r2SCAN-D4/SMD//B3LYP-D4 run on the aqueous cleavage of the Si-O bond of SiH2(OH)-OSiH3 (a cluster model of hydrogen silsesquioxane) by OH⁻, 3 further explicit waters, etchant at 1 mol/L, associative path (remark: this method missed its lab check) finished: relative Gibbs energy of the pre-reactive complex (25 °C, separated reactants as zero) = -18.0 kJ/mol, G_rel of the 1st TS (Si–O formation with 2-fold H transfer, 25 °C, separated reactants as reference) = 25.9 kJ/mol, Gibbs free energy of the intermediate (adduct) relative to the separated reactants at 25 °C = 5.1 kJ/mol, Gibbs free energy change ΔG on going from the separated reactants to the second TS (Si–O scission) at 25 °C = 14.4 kJ/mol, ΔG_PC relative to isolated reactants (T = 25 °C) = -23.8 kJ/mol
DFT (r2SCAN) run on amorphous In-Ga-Zn-O (In:Ga:Zn = 4:1:1), O atom (bonded to 2 In and 1 Ga; 1.80 Å from the defect) at an O vacancy holding one H (charge -1; as H on metal; the missing O was bonded to 2 In and 2 Ga; nearest metals Ga at 1.8 Å, Ga at 2.2 Å, In at 2.3 Å, In at 2.3 Å and Ga at 3.4 Å) (remark: not checked against measurements; a learned potential made the glass; the structure isn't a minimum in HSE06; it may ionize in a larger cell; metals trap two of the electrons, and in HSE06 such forms are almost never as stable as charge +1; without the cell's charged background, about 0.2 eV higher per unit of positive charge; with the core hole its sign may differ) finished: initial-state ΔBE(O 1s) vs. the O mean in the defect-free film = 0.06 eV, initial-state oxygen 1s core-electron binding energy minus that of the same atom without the defect = -0.20 eV
RPBE at r2SCAN's lattice run on indium gallium zinc oxide (#10), complex of a Zn-on-Ga antisite and a substitutional N impurity at the O site, Ga and Zn ordered in rows, charge +3, C1 symmetry, local vibrational mode: the 2nd highest of 3, an asymmetric O-N-O stretch (remark: its lab check passed, but had no case like this) finished: harmonic frequency ω = 892 1/cm
r2SCAN+rVV10 run on SiO2 (amorphous, densified), reaction Si-O + HF → Si-F + H-O of one molecule with one Si-O bond, one bond chosen as representative, 1.62 Å long, coordination 4 O at the attacked Si and 2 Si at the leaving O, angle at that O 139° (remark: the glass is a bond-switching model) finished: zero-point energy correction to the pre-reaction complex energy (relative to the free gas and the empty glass) = 0.08 eV
detailed balance with unit sticking on rev-vdW-DF2 run on WCl3 on Si-terminated tetragonal WSi2(112) (remark: this method missed its lab check on binding energies) finished: log10(k_des/s⁻¹) at 200 °C = -37.6, log10(k_des/s⁻¹) at 300 °C = -27.9, log10(k_des/s⁻¹) at 400 °C = -21.2
hybrid DFT (HSE06) run on gallium mononitride, substitutional Fe impurity at the Ga site, charge 0, spin 5/2, about C3v symmetry, nucleus: Ga with 4 N at 1.95 Å, 3.18 Å from the atom with the most spin, mean of 3 alike (remark: the isotropic part lacks core polarization) finished: principal value of A(⁶⁹Ga) closest to zero = 2.95 MHz, ⁶⁹Ga principal hyperfine coupling constant (second largest in magnitude) = 3.68 MHz, principal value of A(⁶⁹Ga) with the greatest magnitude = 6.35 MHz
DFT (r2SCAN) run on Σ25 (710)[001] symmetric tilt grain boundary in diamond-cubic Si (remark: not checked against measurements) finished: work of separation W_sep to relaxed, clean crystal surfaces = 2.36 J m⁻², energy per unit area to cleave the defect-free crystal along the boundary planes = 3.11 J m⁻²
RPBE ΔSCF on r2SCAN+rVV10 geometries run on TiSi2(001) (Strukturbericht C54, clean surface), surface Ti atom (bonded to 10 Si, and to Ru of the adsorbate; 2.1 Å below the adsorbate-free surface's top heavy atom) beside reacted RuO4 (split into O3Ru (on Si and Ti) and O (on Si and Ti)), areal coverage of 0.64 per square nanometer (remark: its lab check passed, but had no case like this; the thin slab distorts; the surface is metastable, as it has a lower form; its calibration, in a metal, may not carry over; other products may be lower) finished: Ti 2p3/2 binding energy (referenced to the Fermi level, calibrated to one measured line) = 453.71 eV